First-principles data

[r²SCAN] ThZnSbN in P4/nmm: magnetization M = 0.00 μB/atom
[r2SCAN+U] monoclinic Cu2Ta4O11 in C2/c: modulus of rigidity (G) = 61 GPa, Young's modulus (Y) = 167 GPa
[r²SCAN] orthorhombic ScMg3Si4 in Pmm2: volume = 18.3 Å3/atom
[r²SCAN] monoclinic PaNbO5 in C2/m: crystal density = 5.92 g/cm³, formation energy with respect to competing phases = 69 meV/atom, atomisation energy per atom = 7.17 eV/atom
[r2SCAN+rVV10] monoclinic ordered Hg0.5Cd0.5As2 in Pc: crystal density = 6.28 g/cm³, formation energy with respect to competing phases = 40 meV/atom, atomisation energy per atom = 2.41 eV/atom
[r²SCAN] (100) cubic HfNi3 surface in Pm-3m, spin polarization neglected: surface energy per unit area = 2.43 J m⁻²
[r²SCAN] (111) cubic Zn4B6O13 surface in I-43m (remark: may be polar): surface energy per unit area = 1.34 J m⁻²
[r²SCAN] trigonal Sr2In3GaAs4 in P3m1: calculated direct gap Eg^dir = 0.24 eV
[HSE] SmY2Ta3O12 in C2/c (remark: 4f levels left out): calculated Eg (with SOC) = 5.70 eV
[r2SCAN+U] hexagonal PbMnO3 in P63mc: max. atomic moment = 2.53 μB, saturation magnetic polarisation Js = 0.00 T, energy by which FM order is favored over the best competing order = -48 meV per magnetic atom
[r²SCAN] tetragonal AlIrO4 in I41md: bulk modulus B0 = 252 GPa
[r2SCAN+U] rhombohedral MgFeGe(PO4)3 in R3c: bulk modulus B0 = 147 GPa
[Boltzmann equation in r2SCAN+U] rhombohedral Ba6Ni5O15 in R32, temperature: 300 (remark: without scattering by spins): r2SCAN+U direction-averaged lattice thermal conductivity κL at room temperature = 2.12 W m⁻¹ K⁻¹, κ_lat along the lowest-conductivity axis (T = 300 K, BTE, r²SCAN+U) = 1.90 W m⁻¹ K⁻¹, ratio of maximum to minimum directional lattice thermal conductivity at room temperature from the Boltzmann transport equation with r2SCAN+U = 1.34
[r2SCAN+rVV10] orthorhombic AsOCl in P212121: bulk modulus B0 = 12 GPa
[r²SCAN] (010) monoclinic Pb4Zr3TiO12 surface in Pm: surface energy per unit area = 1.24 J m⁻²
[r²SCAN] orthorhombic Cs4Mg3Br2Cl8 in Cmce: modulus of rigidity (G) = 10 GPa, Young's modulus (Y) = 25 GPa
[Eliashberg theory (on r2SCAN's linear response, with PBEsol's spin-orbit correction)] tetragonal Hf2ZrTa4Nb8 in I4/m, spin-orbit: if heavy: superconducting transition temperature from isotropic Eliashberg theory = 13.7 K, r2SCAN superconducting critical temperature from the anisotropic Eliashberg equations with any spin–orbit coupling (SOC) correction applied = 14.2 K, electron-phonon coupling strength = 1.34, Allen-Dynes logarithmic average frequency ωln (r2SCAN, any SOC correction included) = 12.3 meV, Sommerfeld coefficient γ (r2SCAN, SOC-corrected where applicable) = 113.57 mJ/(mol K²), clean-limit London penetration depth (r2SCAN, with any spin-orbit correction) = 82 nm
[r2SCAN+rVV10] rhombohedral Ag3Cd3Ga11Te20 in R3, temperature: 300: largest principal value of the r2SCAN BTE lattice thermal conductivity tensor at room temperature = 0.24 W m⁻¹ K⁻¹, mean κ_lat at room temperature with no phonon–isotope scattering (r2SCAN phonon BTE) = 0.20 W m⁻¹ K⁻¹, four-phonon (4ph) share of scattering among the phonons responsible for heat transport at room temperature from the Peierls–Boltzmann equation in r2SCAN = 29.9 %, phonon mean free path at 50% cumulative lattice thermal conductivity at room temperature (BTE, r2SCAN) = 8.0 nm, a-axis lattice thermal conductivity at room temperature (r2SCAN, phonon BTE) = 0.18 W m⁻¹ K⁻¹, lattice contribution to the thermal conductivity along b at room temperature (Boltzmann transport, r2SCAN meta-GGA) = 0.18 W m⁻¹ K⁻¹
[r2SCAN+rVV10] monoclinic CaAl3(NO2)F12 in C2/m: volume = 13.8 Å3/atom
[r2SCAN+rVV10] orthorhombic Cs4SeCl2 in Cmmm: volume = 48.3 Å3/atom
[r²SCAN] Bi24V2O41 in P222: formation energy = -1.45 eV/atom
[r2SCAN with the coupling to phonons] rhombohedral LiLa2Mg16 in R3m: Sommerfeld constant γ from r2SCAN = 33.06 mJ/(mol K²)
[r²SCAN] orthorhombic MgRhB in Fddd: magnetization M = 0.00 μB/atom
[r²SCAN] orthorhombic GaSi4As in Imm2: volume = 21.0 Å3/atom
[r²SCAN] cubic Mg4Cu4Sn3Ge in P-43m: polarised reflectance contrast ΔR at 633 nm = 0 points, a* − b* = 65
[r2SCAN, at 300 K with vibrations] BeHfO3 in R-3c: V(300 K) from r2SCAN with phonon contributions = 10.52 Å3/atom
[r²SCAN] (100) monoclinic Be2GeSiN4 surface in Pc: surface energy per unit area = 2.34 J m⁻²
[r2SCAN+rVV10] (010) orthorhombic BeCN2 surface in Amm2: surface energy per unit area = 0.19 J m⁻²
[GGA-PBEsol] Sc4AlN4 in I4/mmm: modulus of rigidity (G) = 147 GPa, Young's modulus (Y) = 351 GPa
[r²SCAN] (101) orthorhombic ThReCo surface in Imma: surface energy per unit area = 1.72 J m⁻²
[an independent-particle absorption spectrum (r2SCAN, shifted to HSE06's gap)] tetragonal AlTa2O6 in P42/mnm: independent-particle birefringence Δn in the long-wavelength limit = 0.611, spread in the absorption edge across light polarizations = 0.06 eV, zero-frequency IPA refractive index n(0) = 2.41, high-frequency dielectric constant ε∞ in the independent-particle approximation = 5.83, theoretical maximum solar cell efficiency for a film 50 nm thick = 15.1 %, calculated energy of the absorption threshold above the fundamental gap = 0.07 eV
[r2SCAN+rVV10] monoclinic NiPdS3 in P21/m: magnetization M = 0.00 μB/atom